ZnMnIrO6 (P-31c) | r²SCAN+U shifted to the HSE06 gap | theoretical onset above band gap: 0.11 eV | onset of direct absorption at 10 per μm: 1.77 eV | direct absorption at 589 nm: 27 per μm | efficiency of an ideal solar cell 0.5 μm thick by direct absorption: 26.3 %
LiLuW2O8 (No. 13) | r²SCAN | cohesive energy with spin-orbit coupling: 6.37 eV/atom
CaPd4Sn6 (No. 121) | r²SCAN | interband ε2 (3 eV): 13 | interband ε2 (5 eV): 6.7
LiPrHf2N4 (No. 63) | r²SCAN | mean Bader charge (Li): 0.83 e | mean Bader charge (Pr): 1.93 e | mean Bader charge (Hf): 2.37 e | mean Bader charge (N): -1.88 e